Calculated properties

r2SCAN+rVV10 run on Pt3Sn(111) on SrMoO4(001) (scheelite structure) finished: equilibrium interface separation d_eq = 2.25 Å
r2SCAN+rVV10 run on In(101) on a ThO2(110) (fluorite structure) substrate finished: equilibrium interface separation d_eq = 2.77 Å
r2SCAN+rVV10 run on Na(110) on a Mo2N(100) (anti-anatase structure) substrate finished: equilibrium interface separation d_eq = 2.54 Å
r2SCAN+rVV10 run on Bi(0001) on a BaSO4(001) (baryte structure) substrate finished: equilibrium interface separation d_eq = 2.65 Å
r2SCAN+rVV10 run on CuAu(101) on a LaInO3(100) (orthorhombic perovskite structure) substrate finished: equilibrium interface separation d_eq = 1.69 Å
r2SCAN+rVV10 run on Fe(110) on a ZrSiO4(101) (zircon structure) substrate finished: equilibrium interface separation d_eq = 2.06 Å
r2SCAN+rVV10 run on Cu(001) on a Nb2O5(110) (B-type pentoxide structure) substrate finished: equilibrium interface separation d_eq = 2.02 Å
r2SCAN+rVV10 run on Mo(110) on an AlN(11−20) (wurtzite structure) substrate finished: equilibrium interface separation d_eq = 2.04 Å
r2SCAN+rVV10 run on Ru(0001) on a LaAlO3(10−14) (rhombohedral perovskite structure) substrate finished: equilibrium interface separation d_eq = 1.89 Å
r2SCAN+rVV10 run on Sn(100) on a CaTiO3(100) (orthorhombic perovskite structure) substrate finished: equilibrium interface separation d_eq = 2.21 Å
r2SCAN+rVV10 run on TiN(001) on SiO2(110) (rutile structure) finished: equilibrium interface separation d_eq = 2.19 Å
r2SCAN+rVV10 run on In(101) on a ZnO(10−10) (wurtzite structure) substrate finished: equilibrium interface separation d_eq = 2.21 Å
r2SCAN+rVV10 run on TiAl(101) on a CaTiO3(001) (orthorhombic perovskite structure) substrate finished: equilibrium interface separation d_eq = 1.19 Å
r2SCAN+rVV10 run on Nb(110) on B-ended TiB2(0001) (aluminium diboride structure) finished: equilibrium interface separation d_eq = 1.76 Å
r2SCAN+rVV10 run on Sn(100) on a LiTaO3(10−10) (lithium niobate structure) substrate finished: equilibrium interface separation d_eq = 2.09 Å
r2SCAN+rVV10 run on Pd(001) on a NaTaO3(120) (orthorhombic perovskite structure) substrate finished: equilibrium interface separation d_eq = 1.50 Å
r2SCAN+rVV10 run on In(101) on a ZrO2(111) (baddeleyite structure) substrate finished: equilibrium interface separation d_eq = 2.23 Å
r2SCAN+rVV10 run on In(101) on an AlN(11−20) (wurtzite structure) substrate finished: equilibrium interface separation d_eq = 2.38 Å
r2SCAN+rVV10 run on TiN(001) on AlN(11−20) (wurtzite structure) finished: equilibrium interface separation d_eq = 2.12 Å
r2SCAN+rVV10 run on Ti(0001) on an YF3(010) (β-YF3 structure) substrate finished: equilibrium interface separation d_eq = 1.66 Å
r2SCAN+rVV10 run on Al(111) on an YOF(0001) (rhombohedral oxyfluoride structure) substrate finished: equilibrium interface separation d_eq = 2.25 Å
r2SCAN+rVV10 run on Bi(0001) on an AlN(11−20) (wurtzite structure) substrate finished: equilibrium interface separation d_eq = 2.62 Å
r2SCAN+rVV10 run on Sn(100) on IrO2(100) (rutile structure) finished: equilibrium interface separation d_eq = 1.56 Å
r2SCAN+rVV10 run on TiN(001) on CaWO4(001) (scheelite structure) finished: equilibrium interface separation d_eq = 2.09 Å